DFT results

Ca2AgGe2 (C2/m, no. 12) | PBEsol | DOS within ~0.2 eV of E_F 0.319 states/eV per atom
FePtO3 (Cmmm, no. 65) | WC | DOS within ~0.2 eV of E_F 0.590 states/eV per atom | spin polarization P close to the Fermi level -90.68 % | largest on-site spin moment 3.738 μ_B
PbSnGePAs (P1, no. 1), in the unit cell of CdSnGePAs | SOGGA | DOS within ~0.2 eV of E_F 0.396 states/eV per atom
LaYTi2O6 (P4/mmm) | SCAN | DOS within ~0.2 eV of E_F 0.410 states/eV per atom
Ba3GaO (Pm-3m, no. 221) | TM | DOS within ~0.2 eV of E_F 0.985 states/eV per atom
IrSn2 (Fm-3m, no. 225), +1.5% biaxial strain parallel to (110) | MS2 | DOS within ~0.2 eV of E_F 0.407 states/eV per atom | Fermi-surface average of v_F 7.619 10⁵ m/s | energy relative to the unstrained structure 4.296 meV/atom | half-trace of the in-plane stress tensor (compression negative) 2.206 GPa
Fe2CoPd (Cmmm) | r2SCAN | DOS within ~0.2 eV of E_F 0.540 states/eV per atom | spin polarization P close to the Fermi level -54.67 % | largest on-site spin moment 3.058 μ_B
IrCo4Ni2 (R3m, no. 160), ε_biax = -3% in the (0001) plane, all other strains zero | r2SCAN | DOS within ~0.2 eV of E_F 0.862 states/eV per atom | spin polarization P close to the Fermi level -55.24 % | largest on-site spin moment 1.883 μ_B | energy relative to the unstrained structure 43.10 meV/atom | half-trace of the in-plane stress tensor (compression negative) -21.25 GPa
BaLa2Pt (R-3m, no. 166) | HSE06 | DOS within ~0.2 eV of E_F 1.232 states/eV per atom | Fermi-surface average of v_F 2.018 10⁵ m/s | shear modulus (VRH average) 5.77 GPa | Young's modulus (Voigt–Reuss–Hill average) 15.47 GPa | C11 37.53 GPa | C12 18.40 GPa
CrB-type ZrSi, -2% [001] uniaxial strain | HSE06 | DOS within ~0.2 eV of E_F 0.221 states/eV per atom | Fermi-surface average of v_F 5.795 10⁵ m/s | energy relative to the unstrained structure 4.259 meV/atom | uniaxial tensile stress (negative in compression) -3.981 GPa
SrSnNb2O6 (R3m, no. 160), pressure: 4 GPa | r2SCAN | DOS within ~0.2 eV of E_F 0.144 states/eV per atom
4H-Ag (P63/mmc), +2% uniaxial strain along [11-20] | HSE06 | DOS within ~0.2 eV of E_F 0.239 states/eV per atom | Fermi-surface average of v_F 15.73 10⁵ m/s
C54 TiGe2 (Fddd), +0.5% biaxial strain in the (010) plane | PBEsol | DOS within ~0.2 eV of E_F 0.365 states/eV per atom | energy relative to the unstrained structure 0.875 meV/atom | half-trace of the in-plane stress tensor (compression negative) 1.796 GPa
Sc3RuGa2Zn3 (P-62m, no. 189) | PBEsol | DOS within ~0.2 eV of E_F 0.888 states/eV per atom | shear modulus (VRH average) 34.75 GPa | Young's modulus (Voigt–Reuss–Hill average) 93.29 GPa | C11 131.9 GPa | C12 74.99 GPa | C13 85.39 GPa
VNi (P4/mmm, no. 123), -0.5% [001] uniaxial strain | rSCAN | DOS within ~0.2 eV of E_F 0.909 states/eV per atom | Fermi-surface average of v_F 3.743 10⁵ m/s
Cs2IrCl2Br4 (I4/mmm, no. 139) | r2SCAN | DOS within ~0.2 eV of E_F 0.704 states/eV per atom | spin polarization P close to the Fermi level -94.77 % | largest on-site spin moment 0.607 μ_B
SrCaIrRh3 (R3m, no. 160) | vdW-DF | DOS within ~0.2 eV of E_F 1.028 states/eV per atom
VSnPtS6 (Cm, no. 8) | r²SCAN+D3(BJ) | DOS within ~0.2 eV of E_F 0.202 states/eV per atom | spin polarization P close to the Fermi level 69.21 % | largest on-site spin moment 1.218 μ_B
SnMoSe4 (Cm), at 2 GPa | LDA | DOS within ~0.2 eV of E_F 0.370 states/eV per atom
BaIrF6 (R-3m, no. 166), uniaxial strain ∥ [11-20]: +3%, transverse dimensions constant | r2SCAN | DOS within ~0.2 eV of E_F 0.704 states/eV per atom | spin polarization P close to the Fermi level -99.97 % | largest on-site spin moment 0.723 μ_B | uniaxial tensile stress (negative in compression) 2.361 GPa
Sc2IrCoGa4 (Amm2, no. 38) | LDA | DOS within ~0.2 eV of E_F 0.692 states/eV per atom
MgZnSiAl2 (I4mm, no. 107), uniaxial strain ∥ [110]: +3%, transverse dimensions constant | r2SCAN | DOS within ~0.2 eV of E_F 0.304 states/eV per atom | energy relative to the unstrained structure 4.996 meV/atom | uniaxial tensile stress (negative in compression) 3.059 GPa
Ti4Au3 (I4/mmm) | r2SCAN | DOS within ~0.2 eV of E_F 0.677 states/eV per atom
Mo (Im-3m) | r2SCAN | DOS within ~0.2 eV of E_F 0.575 states/eV per atom | Fermi-surface average of v_F 8.302 10⁵ m/s
WPtS3Te (P3m1, no. 156) | BEEF-vdW | DOS within ~0.2 eV of E_F 0.424 states/eV per atom
Ca2Cu3PdGe2P2 (C2, no. 5), ε_biax = +2.4% in the (001) plane, all other strains zero | r2SCAN | DOS within ~0.2 eV of E_F 0.256 states/eV per atom | energy relative to the unstrained structure 11.97 meV/atom | half-trace of the in-plane stress tensor (compression negative) 4.792 GPa
SbAlB2P4 (P3m1, no. 156), in the unit cell of GaAlB2P4 | PBEsol | DOS within ~0.2 eV of E_F 0.483 states/eV per atom
YCo (Cmcm, no. 63), -1% [100] uniaxial strain | WC | DOS within ~0.2 eV of E_F 0.924 states/eV per atom | Fermi-surface average of v_F 1.745 10⁵ m/s | energy relative to the unstrained structure 0.231 meV/atom | uniaxial tensile stress (negative in compression) -0.533 GPa
Sc4AuAg2Al (R-3m, no. 166), in the unit cell of Sc4AuAg2In | BEEF-vdW | DOS within ~0.2 eV of E_F 0.945 states/eV per atom
MgLaAgGa2 (I-4m2, no. 119) | r²SCAN-L | DOS within ~0.2 eV of E_F 0.464 states/eV per atom
γ-TiAl (P4/mmm, no. 123), -0.5% [001] uniaxial strain | PBEsol | DOS within ~0.2 eV of E_F 0.911 states/eV per atom | Fermi-surface average of v_F 3.664 10⁵ m/s | energy relative to the unstrained structure 0.125 meV/atom | uniaxial tensile stress (negative in compression) -0.612 GPa
ErCoC (P42/mmc, no. 131), +1.6% [100] uniaxial strain | r2SCAN (remark: doubtful: the cells may be in different spin or electronic states, so their differences needn't come from the stated change) | DOS within ~0.2 eV of E_F 0.582 states/eV per atom | spin polarization P close to the Fermi level -41.74 % | largest on-site spin moment 2.919 μ_B | energy relative to the unstrained structure 15.63 meV/atom | uniaxial tensile stress (negative in compression) 4.740 GPa